Calculated properties

| Formula | Space group | measured | Functional | Remark | Calculated E_g [eV] |
|---|---|---|---|---|---|
| thiogallate-type Al2CdS4 | - | band gap 4.2 eV (tetragonal, approximate) | HSE06 | - | 4.02 |
| S2Te7 | C2, No. 5 | - | HSE06 | - | 0.87 |
| BiScSe2 | R-3m, No. 166 | - | r2SCAN+rVV10 | - | 0.00 |
| Os2P2Th | P3221, No. 154 | - | r²SCAN | - | 0.48 |
| Ga6GeSe9Sn2 | P31m, No. 157 | - | HSE06 | - | 1.44 |
| Sb3Se2 | C2/m, No. 12 | - | r2SCAN+rVV10 | - | 0.15 |
| AgInP4S6 | P3, No. 143 | - | r²SCAN | - | 1.63 |
| chalcopyrite GeN2Zn | - | GeN2Zn (Pna21): band gap 3.4 eV (photoluminescence) | HSE06 | - | 2.96 |
| PtSnS | Pca21 | - | QSGW | - | 1.04 |
| AgAuBr2 | C2/m, No. 12 | - | HSEsol | - | 2.39 |
| C7Y4 | P21/c, No. 14 | - | HSE06 | - | 1.18 |
| Cd5Cs4Cu2S8 | C2, No. 5 | - | HSE06 | - | 3.13 |
| As2BeSi | Pmc21, No. 26 | - | DD-RSH-CAM with spin-orbit coupling | - | 1.15 |
| Na2S3Sn2 | I213, No. 199 | - | HSE06 | - | 1.47 |
| CLu2Pt | R-3m, No. 166 | - | HSE06 | without spin-orbit coupling | 0.00 |
| AgCa2O3 | P-1, No. 2 | - | HSE06 | - | 1.84 |